Calculated properties

| compound | space group | method | result |
|---|---|---|---|
| calcite-type strontium carbonate | - | r2SCAN | electron density of states mass 0.76 m_e; effective density of conduction states at 300 K 1.7e+19 per cm³; distance to the next conduction band 0.66 eV; hole mass 3.5 m_e; hole density of states mass 7.8 m_e; effective density of valence states at 300 K 5.5e+20 per cm³ |
| Ca₂Pd₂Au₁₅ | No. 166 | r2SCAN | quadrupole coupling size (Pd) 52.9 MHz; highest NQR line (Pd) 15.9 MHz |
| Ca₂CuIrO₆ | No. 12 | r2SCAN+U | mean Bader basin volume (Ca) 11.7 Å³; mean Bader basin volume (Cu) 9.3 Å³; mean Bader basin volume (Ir) 10.5 Å³; mean Bader basin volume (O) 12.5 Å³ |
| CaMgAsI | No. 166 | r2SCAN+rVV10 | energy of formation -1.40 eV per atom |
| Ba₂Mg₃ZnSn₄ | No. 115 | r2SCAN | mean interband ε2 from 800 to 2500 nm 11 |
| Pd₃Ag₄Au₄ | No. 38 | r2SCAN | absorption of a small sphere in water (400 to 700 nm) 23 μm²/μm³; absorption of a small sphere in water (700 to 1350 nm) 5.9 μm²/μm³ |
| V4W5Cr | P4/mmm | r2SCAN | states at the Fermi level 0.58 per eV per atom |
| LaMg₅Pt₂ | No. 71 | r2SCAN | nearest neighbours (Mg–Pt) 2.67 Å; nearest neighbours (La–Pt) 3.14 Å |
| Na₂CeBr₆ | No. 163 | r2SCAN+rVV10 shifted to the HSE06 gap | refractive index at 589 nm (across c) 2.03; refractive index at 589 nm (along c) 2.01 |
| RaMgS₂ | No. 59 | r2SCAN+rVV10 | field gradient Vzz (Ra) -5.02 ×10²¹ V/m²; field gradient's asymmetry (Ra) 0.46; field gradient Vzz (Mg) 0.50 ×10²¹ V/m²; field gradient's asymmetry (Mg) 0.39; quadrupole coupling size (Mg) 2.42 MHz; highest NQR line (Mg) 0.706 MHz |
| MgRhSi₃ | No. 44 | r2SCAN | bulk modulus 112 GPa |
| U2Cu4As5 | I4/mmm | r2SCAN | net moment 0.00 μB per atom |
| LaTeBr | No. 62 | r2SCAN+rVV10 | volume 30.2 Å³ per atom |
| ZnAl₂(SeO₃)₄ | No. 7 | r2SCAN | hole mass (at 11° from a) 7.8 m_e; hole mass (at 11° from the normal to the ab plane) 14 m_e; hole mass (along b) 15 m_e |
| Co₃PtAl₄ | No. 123 | r2SCAN | resistivity times mean free path along worst axis 17.0 ×10⁻¹⁶ Ω m² |
| C₁₃H₂₀N₂O₅ | No. 15 | r2SCAN+rVV10 | electron mass (along b) 1.6 m_e; electron mass (along c) 3.0 m_e; electron mass (normal to the bc plane) 16 m_e |
| FeNi₂Zn | No. 139 | r2SCAN | magnetisation 1.05 T; spin polarisation at Fermi level 5 % |
| Cu₂Ga | No. 189 | r2SCAN | elastic constant (C11) 232 GPa; elastic constant (C12) 111 GPa; elastic constant (C13) 83.5 GPa; elastic constant (C33) 226 GPa; elastic constant (C44) 33.3 GPa |
| NaCuZnF₆ | No. 163 | r2SCAN | magnetisation 0.21 T |
| Zr₂ZnAl | No. 123 | r2SCAN | states at the Fermi level 0.82 per eV per atom |
| Na₂Sn₃Te₆ | No. 12 | r2SCAN+rVV10 | nearest neighbours (Sn–Te) 2.98 Å; nearest neighbours (Na–Te) 3.19 Å |
| LaBiScO₂ | No. 63 | r2SCAN | interband ε2 (3 eV) 7.1; interband ε2 (5 eV) 4.7 |
| Rb₂TcBr₂Cl₄ | No. 139 | r2SCAN+rVV10 | hole mass (in the ab plane) 2.2 m_e; hole mass (along c) 8.2 m_e |
| SrCaMgIn | F-43m | r2SCAN | nearest neighbours (Ca–Mg) 3.45 Å; nearest neighbours (Sr–In) 3.45 Å; nearest neighbours (Sr–Mg) 3.45 Å |